Computed values

[DFT-r2SCAN] RbAlSbH (P63mc): Debye temperature derived from elastic moduli = 252.7 K
[PET-MAD-S 1.6 (machine-learned potential)] KGaS2 (C2): bulk modulus = 17 GPa
[EAM (force field)] TaW6Al (P4/mmm): Voigt–Reuss–Hill shear modulus = 111.1 GPa, Hill Young's modulus EH = 287.6 GPa, C11 = 388.8 GPa, C12 = 146.3 GPa, C13 = 166.9 GPa, C33 = 361.3 GPa
[DFT-r2SCAN] scheelite-type BaWO4 (I41/a) (remark: doubtful): hole effective mass mh* harmonically averaged over directions = 3.060 m_0
[HISS] Ti2Nb2MoNi (P4mm), -3% (110) biaxial strain: computed Eg = 0.00 eV
[PET-OMat-S (machine-learned potential)] IrCu2Ni (I4/mmm): bulk modulus = 192 GPa
[DFT-HSE06] Cu2CoSnS4 (Fmm2): largest single-site spin moment (m_max) = 2.402 μB
[DFT-r2SCAN] AlB2-type NbB2: density of electronic states g(E) within roughly 0.2 eV on either side of the Fermi level = 0.325 states/eV per atom, mean magnitude of the group velocity on the Fermi surface = 8.587 10⁵ m/s, Voigt–Reuss–Hill shear modulus = 211.2 GPa, Hill Young's modulus EH = 512.2 GPa, C11 = 609.3 GPa, C12 = 127.3 GPa; vs experiment: Young's modulus 630 GPa